crystal	system	method	lowest unoccupied level of the slab (after the step, with any gaseous product gone, relative to vacuum) [eV]
α-cristobalite SiO$_2$(101) surface with 4.9 single silanol groups/nm²	reaction O-GaMe2* + tBuOH → O-GaMe(OtBu)* + CH4 (co-reactant's ligand exchange; following O-H* + GaMe3 → O-GaMe2* + CH4; the grafted Ga is bonded to one O and one OH of the surface), computational cell spanning 1.63 nm^2	HSE06-D3(BJ)//r²SCAN+rVV10	-1.01